{"formula": "Ho2RuPt intermetallic", "sg": "Fm-3m", "xc": "r²SCAN", "remark": "4f moments left out", "net magnetic moment μ [μB per atom]": 0.00}
{"formula": "CoNi intermetallic", "sg": "Pmma", "xc": "r²SCAN", "net magnetic moment μ [μB per atom]": 1.31, "expt.": "Co0.5Ni0.5 (alloy, Fm-3m): saturation moment per atom = 1.14 μB"}
{"formula": "Cd5OS4", "sg": "P-4m2", "xc": "r2SCAN+rVV10", "net magnetic moment μ [μB per atom]": 0.00}
{"formula": "trirutile Al2TeO6", "xc": "r²SCAN", "net magnetic moment μ [μB per atom]": 0.00}
{"formula": "Ti11MoRe2Os2B16", "sg": "Pmm2", "xc": "r²SCAN", "net magnetic moment μ [μB per atom]": 0.00}
{"formula": "YB2C4", "sg": "Cmcm", "xc": "GGA-PBEsol", "net magnetic moment μ [μB per atom]": 0.00}
{"formula": "YHfZr7Al3", "sg": "Cmmm", "xc": "r²SCAN", "net magnetic moment μ [μB per atom]": 0.00}
{"formula": "MnNb3N3 (manganese niobium nitride)", "sg": "Pm-3m", "xc": "r²SCAN", "net magnetic moment μ [μB per atom]": 0.58}
{"formula": "Nb2YRb2CsO8", "sg": "P-3m1", "xc": "r²SCAN", "net magnetic moment μ [μB per atom]": 0.00}
{"formula": "PbHfO4 (lead hafnium oxide)", "sg": "P21212", "xc": "r²SCAN", "net magnetic moment μ [μB per atom]": 0.00}
{"formula": "MnV3N4 (manganese vanadium nitride)", "sg": "Pm-3m", "xc": "r²SCAN", "remark": "the magnetic order is undecided", "net magnetic moment μ [μB per atom]": 0.00}
{"formula": "Zr2InSbTe2", "sg": "P-4m2", "xc": "r²SCAN", "net magnetic moment μ [μB per atom]": 0.00}
{"formula": "Ti3In intermetallic", "sg": "I4/mmm", "xc": "r²SCAN", "net magnetic moment μ [μB per atom]": 0.00}
{"formula": "HfTa5Ni6Al6 intermetallic", "sg": "Cm", "xc": "r²SCAN", "remark": "the magnetic order is undecided", "net magnetic moment μ [μB per atom]": 0.16}
{"formula": "LiGe2N3", "sg": "Cmc21", "xc": "r²SCAN", "net magnetic moment μ [μB per atom]": 0.00}
{"formula": "Ti2GaN (titanium gallium nitride)", "sg": "P4/nmm", "xc": "r²SCAN", "net magnetic moment μ [μB per atom]": 0.00}
{"formula": "Ca4Bi2O9 (calcium bismuth oxide)", "sg": "P-3c1", "xc": "r²SCAN", "net magnetic moment μ [μB per atom]": 0.00}
{"formula": "B4C", "sg": "C2", "xc": "r2SCAN+rVV10", "net magnetic moment μ [μB per atom]": 0.00}
{"formula": "PaNi2OsBe2 intermetallic", "sg": "Cmmm", "xc": "LDA", "net magnetic moment μ [μB per atom]": 0.00}
{"formula": "MoNiP", "sg": "P-62m", "xc": "r²SCAN", "net magnetic moment μ [μB per atom]": 0.00}
{"formula": "HfPa2SiN2", "sg": "P63/mmc", "xc": "r²SCAN", "net magnetic moment μ [μB per atom]": 0.00}
{"formula": "Sc2Mg2N (scandium magnesium nitride)", "sg": "P-3m1", "xc": "vdW-DF-cx", "net magnetic moment μ [μB per atom]": 0.00}
{"formula": "AlMg3Te3Br3", "sg": "R3", "xc": "r2SCAN+rVV10", "net magnetic moment μ [μB per atom]": 0.00}
{"formula": "Be5Zn7P8 (beryllium zinc phosphide)", "sg": "P-4m2", "xc": "r²SCAN", "net magnetic moment μ [μB per atom]": 0.00}
{"formula": "Y3Pa4C10 (yttrium protactinium carbide)", "sg": "I4/mmm", "xc": "r²SCAN", "net magnetic moment μ [μB per atom]": 0.00}
{"formula": "Er2Ta3Ir15 intermetallic", "sg": "P4/mmm", "xc": "r²SCAN", "remark": "4f moments left out", "net magnetic moment μ [μB per atom]": 0.00}
{"formula": "TaTi2GeC2", "sg": "P63/mmc", "xc": "r²SCAN", "net magnetic moment μ [μB per atom]": 0.00}
{"formula": "Ta4CN", "sg": "C2/m", "xc": "r2SCAN+rVV10", "net magnetic moment μ [μB per atom]": 0.00}
{"formula": "FeB-type HfSi", "sg": "Pnma", "xc": "r²SCAN", "net magnetic moment μ [μB per atom]": 0.00}
{"formula": "Zr2Si (zirconium silicide)", "sg": "I4/mcm", "xc": "r²SCAN", "net magnetic moment μ [μB per atom]": 0.00}
{"formula": "Zr2Te (zirconium telluride)", "sg": "P-62m", "xc": "r²SCAN", "remark": "the magnetic order is undecided", "net magnetic moment μ [μB per atom]": 0.11}
{"formula": "Ta2Ti2CuSr2NaO12", "sg": "P42/n", "xc": "r²SCAN", "net magnetic moment μ [μB per atom]": 0.00}